First-principles data

Compound	Symmetry	Method	Result
NiFeTa4O12	Cmmm	r²SCAN+U	me* along c 1.1 m_0; electron effective mass along b 1.8 m_0; electron mass parallel to the a-axis 8.0 m_0
Sc6NpO12	R-3	r²SCAN shifted to the HSE06 gap	threshold energy for direct absorption of 1 per micrometer 4.74 eV; theoretical absorption onset relative to the band gap 0.72 eV; threshold energy for direct absorption of 10 per micrometer 4.92 eV; direct absorption coefficient at 589 nm 0.00 per μm; photovoltaic efficiency limit of a 0.5 μm film from direct optical transitions 0.0 %